Task: estimate the HSE06 result for the H_i–O_P pair in gallium(III) phosphide (GaP) (charge +1, spin 1/2, about Cs symmetry, nucleus: P with 4 Ga at 2.35 to 2.36 Å, 5.82 Å from the atom with the most spin, mean of 2 alike) (remark: this charge is never the stable one; the isotropic part lacks core polarization).
Answer: isotropic hfcc a(³¹P) 36.2 MHz and axial hyperfine parameter b of phosphorus-31 (with A∥ = a + 2b) 5.48 MHz

Q: What does HSE06 give for Ga on Si's site next to P on Si's site in alpha-quartz SiO2 in P3221 (charge +1, spin 1/2, about C1 symmetry, nucleus: P with 4 O at 1.50 to 1.54 Å, part of the defect, 4.32 Å from the atom with the most spin) (remark: HSE06, which gave the structure, may spread the hole too far; the isotropic part lacks core polarization)?
A: The isotropic hfcc a(³¹P) is -1.64 MHz and the axial hyperfine parameter b of phosphorus-31 (with A∥ = a + 2b) is 0.27 MHz.

Q: What does DD-PBE0 on HSE06 geometries give for the Y_Hf–P_Si pair in hafnon (hafnium orthosilicate) (charge -1, spin 1/2, about C1 symmetry, nucleus: P with 4 O at 1.58 to 1.68 Å, part of the defect and with the most spin) (remark: this charge is never the stable one; the isotropic part lacks core polarization)?
A: The isotropic hfcc a(³¹P) is 2868 MHz and the axial hyperfine parameter b of phosphorus-31 (with A∥ = a + 2b) is 136 MHz.

Task: estimate the DD-PBE0 on HSE06 geometries result for N on P's site next to interstitial H in zinc-blende InP in F-43m (charge 0, spin 1/2, about C3v symmetry, nucleus: P with 4 In at 2.56 to 2.57 Å, 8.77 Å from the atom with the most spin, mean of 6 alike) (remark: the isotropic part lacks core polarization).
Answer: isotropic hfcc a(³¹P) 7.53 MHz and axial hyperfine parameter b of phosphorus-31 (with A∥ = a + 2b) 0.64 MHz

Q: What does r2SCAN on HSE06 geometries give for the P_Si–B_C pair in 4H-silicon carbide (4H polytype, charge +1, spin 1/2, on the quasi-cubic site of C and the quasi-cubic site of Si, about C1 symmetry, nucleus: P with 3 C at 1.82 Å and 1 B at 1.87 Å, part of the defect, 1.87 Å from the atom with the most spin) (remark: the isotropic part lacks core polarization)?
A: The isotropic hfcc a(³¹P) is -39.5 MHz and the axial hyperfine parameter b of phosphorus-31 (with A∥ = a + 2b) is -1.71 MHz.